First-principles data

r2SCAN predicts that Sc3NiIn5 (P-62m) has a nearest neighbours (Ni–In) of 2.71 Å, a nearest neighbours (Sc–Ni) of 2.82 Å and a nearest neighbours (In–In) of 2.83 Å.

r2SCAN gives NbNiRuRh (Pmmm) a nearest neighbours (Nb–Ru) of 2.65 Å and a nearest neighbours (Ni–Rh) of 2.65 Å.

r2SCAN gives BaMg (Imma) a nearest neighbours (Mg–Mg) of 3.06 Å and a nearest neighbours (Ba–Mg) of 3.85 Å.

r2SCAN predicts that BaLa4Ti4O15 (P3c1) has a nearest neighbours (Ti–O) of 1.83 Å, a nearest neighbours (La–O) of 2.44 Å and a nearest neighbours (Ba–O) of 2.68 Å.